Computed values

ordered Cd₀.₅Mg₀.₅Te (P3m1) was studied in DFT-PBEsol, where its calculated smallest direct gap equals 1.285 eV. Within Stillinger-Weber (force field), ordered Cd₀.₅Zn₀.₅Se₀.₅Te₀.₅ (P3m1) (-0.5% biaxial strain in the (0001) plane) is found to have an energy relative to the unstrained cell of 0.432 meV/atom and a mean in-plane stress, positive in tension of -0.501 GPa. the strontium titanium niobium oxide Sr₂TiNbO₆ (P4/mmm) was studied in MACE-MPA-0 (machine-learned potential), where its volume equals 13.0 Å³ per atom. AgGaSn intermetallic (I4mm) was studied in DFT-PBEsol, where its density of states within about 0.2 eV of the Fermi level equals 0.417 states/eV per atom.